Simulation summary

Calculations on the activated complex through which CH3OH oxidatively adds to IrCl(CO)2 in the gas phase to yield IrH(CH3O)Cl(CO)2 (on the singlet potential energy surface) with ωB97X-D3(BJ) yield a O-H distance (breaking bond) of 1.51 Å, a O-H Mayer bond order (breaking bond) of 0.28, a Ir-O distance (forming bond) of 2.03 Å, a Ir-O Mayer bond order (forming bond) of 0.59, a Ir-H distance (forming bond) of 1.60 Å and a Ir-H Mayer bond order (forming bond) of 0.70.